Pd2Ag2AuIn2 (space group C2/m)
functional: r2SCAN
ΔE$_{f}$: -0.26 eV/atom

RaGa$_{2}$Te$_{4}$ (space group I422)
functional: r2SCAN+rVV10
ΔE$_{f}$: -0.90 eV/atom

Li8CdTl3 (space group Cm)
functional: r2SCAN
ΔE$_{f}$: -0.26 eV/atom

Pb2ScPaS6 (space group R3)
functional: r2SCAN+rVV10
ΔE$_{f}$: -1.41 eV/atom